First-principles data

| Compound | Symmetry | Case | Theory | Remark | Log10 of the solubility in S atoms per host atom (100 °C) | Log10 of the solubility in S atoms per host atom (400 °C) | Log10 of the solubility in S atoms per host atom (800 °C) |
|---|---|---|---|---|---|---|---|
| nickel | Fm-3m | sulfur interstitial defect, ferromagnetic, under 1 bar each of H2S and H2, if no compound forms | PBEsol on rescaled RPBE geometries | not checked against measurements | -28.9 | -17.4 | -11.9 |
| zirconium disilicide | Cmcm | sulfur interstitial defect, S takes a site of Si and pushes that atom out, under 1 bar each of H2S and H2, if no compound forms | RPBE on rescaled r²SCAN geometries | not checked against measurements | -49.7 | -28.5 | -18.5 |
| WN | Pm-3m | interstitial S, S takes a site of N and pushes that atom out, under 1 bar of S2, if no compound forms | r2SCAN meta-GGA | not checked against measurements; the lowest interstitial has a host atom off its site, which may take a high barrier to reach; in the undisturbed crystal it would dissolve less, bind to vacancies more strongly and perhaps move faster | -35.1 | -21.6 | -15.2 |
| platinum dialuminide | Fm-3m | sulfur interstitial defect, S takes a site of Pt and pushes that atom out, under 1 bar each of H2S and H2, if no compound forms | PBEsol on rescaled r²SCAN geometries | not checked against measurements; the lowest interstitial has a host atom off its site, which may take a high barrier to reach; in the undisturbed crystal it would dissolve less, bind to vacancies much more strongly and perhaps move faster; beyond the dilute limit, so only a formal value | 1.1 | -0.2 | -0.6 |